* C22H18Cl2N2Pd [P-1, #2]: r2SCAN+rVV10 m_e* at 12° from the (010) plane normal 14 mₑ, effective mass of electrons at an angle of 14° to the crystallographic a axis 37 mₑ
* Fe2GaAl [I4/mmm]: r2SCAN mean Bader basin volume V_Bader of Fe 14.5 Å3, mean Bader basin volume V_Bader of Ga 14.6 Å3, mean Bader basin volume V_Bader of Al 7.8 Å3
* RaPt2S4 [P21/m, #11]: HSE06 calculated minimum direct energy gap 2.31 eV, calculated band-gap energy (incl. SOC) 2.16 eV, calculated minimum direct band gap with spin-orbit coupling 2.27 eV
* InNbS2 [P63/mmc, #194]: r2SCAN CIE 1976 lightness 70, a* -5, CIELAB b* -6, C* (CIELAB color) 8